DFT results

With r2SCAN meta-GGA, we obtain for sodium copper uranium selenide (Na₂Cu₂USe₄) (space group C2/m, monoclinic) an effective hole mass parallel to b of 0.45 m0.
Calculations on rubidium metaphosphate (space group Pnma, orthorhombic) with r2SCAN meta-GGA yield an effective hole mass parallel to b of 3.6 m0, a c-axis hole effective mass of 13 m0 and an effective mass of holes in the a direction of 14 m0.
Calculations on Cs₂Sr₂AsP (space group P4mm, tetragonal) with r2SCAN+rVV10 yield a basal-plane hole effective mass of 2.2 m0 and a c-axis hole effective mass of 0.60 m0.
Calculations on CeFe₂GeO₆ (space group C2/m, monoclinic) with r2SCAN+U yield an effective hole mass parallel to b of 2.5 m0 and a c-axis hole effective mass of 24 m0.
With r2SCAN meta-GGA, we obtain for BaGaB₄O₈(OH)·H₂O (space group P-1, triclinic) a hole mass 16° off the (010) normal of 5.1 m0, a hole effective mass at 3° from the c axis of 8.4 m0 and an effective hole mass along a direction 16° from the a axis of 23 m0.
With r2SCAN+rVV10, we obtain for C₆H₂K₂N₂O₄ (space group Pnma, orthorhombic) an effective hole mass parallel to b of 3.7 m0, a c-axis hole effective mass of 14 m0 and an effective mass of holes in the a direction of 40 m0.
With r2SCAN+rVV10, we obtain for Cs2KLiTe2 (space group Ibam) a c-axis hole effective mass of 0.77 m0, an effective mass of holes in the a direction of 7.4 m0 and an effective hole mass parallel to b of 7.4 m0.
With r2SCAN meta-GGA, we obtain for SrB2S4 (space group R-3) a basal-plane hole effective mass of 4.2 m0 and a c-axis hole effective mass of 2.5 m0.
Calculations on rubidium indium sulfide (RbIn₃S₅) (space group P2/m, monoclinic) with r2SCAN+rVV10 yield an effective hole mass parallel to b of 1.0 m0, an effective hole mass along a direction 14° from the a axis of 4.4 m0 and a valence-band hole effective mass at an angle of 14° to the reciprocal axis c* of 35 m0.
With r2SCAN+rVV10, we obtain for Y₂TeSe₂ (space group Immm, orthorhombic) a c-axis hole effective mass of 0.34 m0, an effective mass of holes in the a direction of 0.62 m0 and an effective hole mass parallel to b of 1.8 m0.
Calculations on Sr₂(NO₃)(OH)₃ (space group P-62m, hexagonal) with r2SCAN meta-GGA yield a basal-plane hole effective mass of 32 m0 and a c-axis hole effective mass of 2.2 m0.
Calculations on calcium silver fluoride (Ca₃Ag₂F₈) (space group P2/m, monoclinic) with r2SCAN meta-GGA yield an effective mass of holes in the a direction of 9.4 m0 and an effective hole mass parallel to b of 13 m0.
Calculations on CsTl2ZnBr5 (space group I4/mcm) with r2SCAN+rVV10 yield a basal-plane hole effective mass of 1.1 m0 and a c-axis hole effective mass of 6.2 m0.
With r2SCAN+rVV10, we obtain for (H₃O)Cl (space group R3m, rhombohedral) a basal-plane hole effective mass of 3.3 m0 and a c-axis hole effective mass of 1.4 m0.
Calculations on anti-Ruddlesden–Popper Ca₄As₂O with r2SCAN meta-GGA yield a basal-plane hole effective mass of 0.88 m0 and a c-axis hole effective mass of 0.59 m0.
With r2SCAN+rVV10, we obtain for C₃₂H₁₆GeI₂N₈ (space group P-1, triclinic) a hole mass 13° off [110] of 3.0 m0, a hole mass 14° off [10−1] of 6.3 m0 and a hole mass 9° off [1−11] of 19 m0.
Calculations on lithium gallium chromium oxide (LiGaCrO₄) (space group C2/c, monoclinic) with r2SCAN+U yield a c-axis hole effective mass of 1.5 m0, an effective mass of holes normal to the (100) plane of 4.6 m0 and an effective hole mass parallel to b of 27 m0.
With r2SCAN+rVV10, we obtain for cesium rubidium potassium iodide (Cs₃Rb₂KI₆) (space group C2/m, monoclinic) an effective hole mass parallel to b of 2.7 m0, a hole effective mass at 13° from the c axis of 2.8 m0 and a m_h* (13° from a*) of 3.0 m0.
With r2SCAN meta-GGA, we obtain for brüggenite (Ca(IO₃)₂·H₂O) an effective mass of holes in the a direction of 1.2 m0, an effective hole mass parallel to b of 4.9 m0 and an out-of-plane hole effective mass (⊥ ab) of 23 m0.
Calculations on potassium sodium neptunium selenide (K₂NaNpSe₄) (space group P2/m, monoclinic) with r2SCAN+rVV10 yield an effective hole mass parallel to b of 1.9 m0 and a hole mass 6° off [101] of 26 m0.
Calculations on C₆H₁₁N₇O₄ (space group P-1, triclinic) with r2SCAN+rVV10 yield an effective mass of holes in the a direction of 1.4 m0 and a hole mass 19° off the (010) normal of 3.4 m0.
Calculations on Yb₂O₂(CO₃) (space group Cmcm, orthorhombic) with r2SCAN meta-GGA yield an effective hole mass parallel to b of 6.3 m0, an effective mass of holes in the a direction of 6.5 m0 and a c-axis hole effective mass of 32 m0.
Calculations on AcSeS (space group P21/c) with r2SCAN+rVV10 yield a c-axis hole effective mass of 0.12 m0, an effective hole mass parallel to b of 0.24 m0 and an effective mass of holes in the a direction of 12 m0.
With r2SCAN+rVV10, we obtain for RbSnCl₂F (space group P2₁/m, monoclinic) an effective hole mass parallel to b of 0.83 m0, a hole mass 12° off [10−1] of 2.5 m0 and a hole mass 13° off [101] of 8.1 m0.
Calculations on TlInAs2O7 (space group P-1) with r2SCAN meta-GGA yield a m_h* (15° from a*) of 5.7 m0, a hole mass 15° off [01−1] of 11 m0 and a hole mass 15° off [011] of 26 m0.
With r2SCAN meta-GGA, we obtain for CsNa(ClO3)2 (space group C2/c) a c-axis hole effective mass of 5.6 m0.
Calculations on K5EuMo4O16 (space group P2/m) with r2SCAN meta-GGA yield a hole mass 14° off [101] of 4.8 m0 and a hole effective mass along [10−1] of 11 m0.
Calculations on neodymium ruthenium oxide (Nd₃RuO₇) (space group Amm2, orthorhombic) with r2SCAN meta-GGA yield an effective hole mass parallel to b of 26 m0 and a c-axis hole effective mass of 34 m0.
With r2SCAN+rVV10, we obtain for rubidium potassium gallium chloride (Rb₂KGaCl₆) (space group P-3m1, trigonal) a basal-plane hole effective mass of 2.0 m0.
With r2SCAN meta-GGA, we obtain for cesium chromium sulfide (CsCr₃S₃) (space group P6₃/m, hexagonal) a c-axis hole effective mass of 3.3 m0.
With r2SCAN+rVV10, we obtain for Ba₂Mg₂As₂O (space group P6₃/mmc, hexagonal) a basal-plane hole effective mass of 1.2 m0 and a c-axis hole effective mass of 0.58 m0.
With r2SCAN+rVV10, we obtain for C26H26Cu2N8O8 (space group P-1) a hole effective mass along [01−1] of 1.8 m0.